DFT results

## SiCl2F2 surface species on NiSi(010) with Ni and Si in the outermost layer (axis lengths b < a < c)
rev-vdW-DF2 results
d(F–Si) in the adsorbate: 1.58 Å
longest Si-Cl bond length in the adsorbate: 2.03 Å